DFT results

With TASK on r2SCAN geometries, we obtain for tetragonal SnO2 (P42/mnm) with 4.17% of the Sn atoms replaced by Bi (1.1×10²¹ cm⁻³) (periodic array of neutral dopants, at the undoped r2SCAN lattice, no spin-orbit coupling) (remark: not checked against measurements; its carriers are neither clearly free nor bound) a calculated mean energy of the minority-spin Bi s level in the gap (above the valence band edge) of 2.18 eV, a calculated bottom of the minority-spin Bi s level in the gap (above the valence band edge) of 1.87 eV, a calculated top of the minority-spin Bi s level in the gap (above the valence band edge) of 2.27 eV, a filling of the minority-spin Bi s level in the gap of 0.0 % and a share on Bi of the minority-spin Bi s level in the gap of 32 %.

Calculations on tetragonal SnO2 (P42/mnm) with 6.25% of the Sn atoms replaced by W (1.7×10²¹ cm⁻³) (periodic array of neutral dopants, at the undoped r2SCAN lattice, no spin-orbit coupling) with HSE06 on r2SCAN geometries (remark: this method missed its lab check; dopant states pin the Fermi level, so the carrier count is an estimate) yield a calculated doping-induced band gap change between the host-like band edges of 0.167 eV.